DFT results

At the RPBE ΔSCF on r2SCAN+rVV10 geometries level, an O atom (in CO; bonded to C) of reacted Fe(CO)5 (split into C4FeO4 (on Cu) and CO (on Cu)) on adsorbate-free Cu(111) (coverage 1.14 per nm²) (remark: not checked against measurements; other products may be lower) shows a ΔEB(O 1s) vs. the mean for inequivalent C-bound O in Fe(CO)₅(g) after adding the work function Φ of the adsorbate-free surface of -3.88 eV. At the DD-PBE0 level, interstitial hydrogen in amorphous indium gallium zinc oxide (In:Ga:Zn = 1:3:2) (mean over samples) (remark: a learned potential made the glass; not checked against measurements; some of its traps are shallow in r2SCAN, and may ionise in a larger cell) shows an E_CBM − ε(+1/-1), each charge state in its own ground-state site of 0.13 eV. According to DFT (r2SCAN), an O atom (bonded to 1 In and 2 Ga; 3.27 Å from the defect) at an O vacancy (charge 0; the missing O was bonded to 2 In and 2 Zn; nearest metals Zn at 1.5 Å, Zn at 1.9 Å, In at 1.9 Å, In at 2.4 Å and Ga at 3.5 Å) in InGaZnO₄ (amorphous, quench rate = 270 K/ps) (remark: not checked against measurements; a learned potential made the glass; with the core hole its sign may differ) has an O 1s XPS binding energy shift (initial-state approximation) referenced to the mean of all O sites in the defect-free film of -0.30 eV and an initial-state ΔBE(O 1s) vs. the same atom without the defect of -0.07 eV. At the PBEsol on HSE06 geometries level, Fe_Ti in rutile titanium dioxide (charge 0, spin 2, about D2h symmetry, nucleus: Ti with 6 O at 1.93 to 1.99 Å, 2.9 Å from the atom with the most spin, mean of 2 alike) (remark: hardly checked against measurements for such a metal) shows an isotropic HFCC of titanium-47 of -2.27 MHz and a ⁴⁷Ti anisotropic hyperfine coupling b (A∥ = a + 2b) of -0.36 MHz. According to r2SCAN+SOC, β-calcium (remark: not checked against measurements; the lattice has imaginary phonons at 295 K in one or more functionals) has a SF, summed over both spins of 27.8 Å⁻², an average Fermi velocity of 5.26 ×10⁵ m/s and a DOS at EF of 1.54 states/(eV atom). According to transition-state theory with Eckart tunneling on PW6B95-D3(BJ)//ωB97X-D3(BJ), the ligand-exchange pathway from GeCl₄ + Al(CH₃)₃ to GeCl₃CH₃ + Al(CH₃)₂Cl in the gas phase (remark: not checked against measurements) has a log10 rate constant (cm3 molecule-1 s-1, 100 °C, high-P limit) of -21.3, a log10 rate constant (cm3 molecule-1 s-1, 200 °C, high-P limit) of -20.0, a log10 rate constant (cm3 molecule-1 s-1, 300 °C, high-P limit) of -19.0 and a log10 rate constant (cm3 molecule-1 s-1, 400 °C, high-P limit) of -18.4. At the ωB97M-V//ωB97X-D3(BJ) level, the gas-phase dissociative ionization e⁻ + GeMe3(SiCl3) → GeMe2(SiCl3) + CH3⁺ + 2 e⁻ (remark: not checked against measurements) shows a thermochemical reaction threshold ΔE(0 K) of 13.07 eV. According to RPBE, a single Ir adatom at an Ni-substituted A-type step of Ir(111), with every second edge atom replaced by Ni (remark: the adatom is metastable, as it's lower once it enters or rearranges the surface; the added element's arrangement is assumed) has an energy change on moving from the terrace to the foot of the step of -1.062 eV.